First-principles data

crystal  functional  crystallographic density Dx [g cm⁻³]  energy relative to competing phases [meV atom⁻¹]  experiment
bixbyite Y2O3  r²SCAN+U  5.02  -550  density 5.01 g/cm³ (cubic, Mn2O3 type, X-ray cell dimensions)